Computed values

At the r2SCAN+rVV10 level, tetragonal Tl₂AgCuCl₄ (space group I4̄2m) shows a conduction-band effective mass of 0.40 mₑ.
According to DFT-r2SCAN, monoclinic Zr₆Nb₂O₁₇ (space group C2) has a conduction-band effective mass of 9.60 mₑ.
At the DFT-r2SCAN level, tetragonal BaCuP (space group I4₁md) shows a conduction-band effective mass of 0.20 mₑ.
At the r2SCAN+rVV10 level, monoclinic Rb₃Nd₂SmTe₆ (space group C2/m) shows a conduction-band effective mass of 0.49 mₑ.
At the r2SCAN+rVV10 level, monoclinic C₁₀H₁₈CdN₄O₈ (space group C2/m) shows a conduction-band effective mass of 4.80 mₑ.
At the r2SCAN+rVV10 level, CsKNbSeS2 (space group P-1) shows a conduction-band effective mass of 1.80 mₑ.
At the DFT-r2SCAN level, trigonal Fr₂LiMnH₆ (space group P3̄m1) shows a conduction-band effective mass of 1.70 mₑ.
According to r2SCAN+rVV10, rhombohedral HgP₂ (space group R3m) has a conduction-band effective mass of 0.23 mₑ.
At the r2SCAN+rVV10 level, orthorhombic Ba₃Bi₄ (space group Fdd2) shows a conduction-band effective mass of 0.27 mₑ.
According to DFT-r2SCAN, triclinic ordered Hf₀.₇₅Zr₀.₂₅O₂ (space group P1) has a conduction-band effective mass of 2.60 mₑ.
According to DFT-r2SCAN, orthorhombic Na₂PbNpF₈ (space group Pmmm) has a conduction-band effective mass of 25.00 mₑ.
According to DFT-r2SCAN, rhombohedral Rb₂Pu₃TiO₁₂ (space group R3̄m) has a conduction-band effective mass of 36.00 mₑ.
At the DFT-r2SCAN level, tetragonal SrMgSF₂ (space group P4mm) shows a conduction-band effective mass of 0.45 mₑ.
At the DFT-r2SCAN level, monoclinic Na₄GeO₃ (space group Cc) shows a conduction-band effective mass of 1.60 mₑ.
According to r2SCAN+rVV10, triclinic C₇H₅N₃O₆ (space group P1̄) has a conduction-band effective mass of 4.10 mₑ.
At the DFT-r2SCAN level, triclinic RbAg₂TiF₈ (space group P1̄) shows a conduction-band effective mass of 5.60 mₑ.
According to r2SCAN+rVV10, orthorhombic LiTl₂AgTe₂ (space group Ibam) has a conduction-band effective mass of 0.24 mₑ.
At the DFT-r2SCAN level, triclinic CsNiHfS₃ (space group P1̄) shows a conduction-band effective mass of 3.80 mₑ.
According to r2SCAN+rVV10, monoclinic K₂BiScTe₄ (space group P2/m) has a conduction-band effective mass of 0.86 mₑ.
According to DFT-r2SCAN, rhombohedral Na₄ZnNp₃N₈ (space group R3̄m) has a conduction-band effective mass of 3.60 mₑ.
According to DFT-r2SCAN, alpha-osmium tetraphosphide has a conduction-band effective mass of 0.56 mₑ.
According to DFT-r2SCAN, rhombohedral Rb₂CePd₃F₁₂ (space group R3̄m) has a conduction-band effective mass of 22.00 mₑ.
At the r2SCAN+rVV10 level, C6H8FNO2 (space group P41) shows a conduction-band effective mass of 3.80 mₑ.
According to r2SCAN+U, monoclinic ScGa₂MoO₆ (space group C2/c) has a conduction-band effective mass of 0.47 mₑ.